Calculated properties

At the MACE-MPA-0 (machine-learned potential) level, alpha-Sn shows a ΔE with respect to the β-tin structure of -27.67 meV/atom.